First-principles data

At the DFT-HSE06 level, the (101) surface of CaCu4Zn4 (I4/m) (t_film = 7.6 Å) (remark: doubtful: it includes the strain energy of another functional's geometry) shows a γ_surf of 1.04 J/m^2.
According to DFT-HSE06, the (100) surface of PtZn3 (I4/mmm) (t_film = 3.8 Å) (remark: doubtful: it includes the strain energy of another functional's geometry) has a γ_surf of 1.06 J/m^2.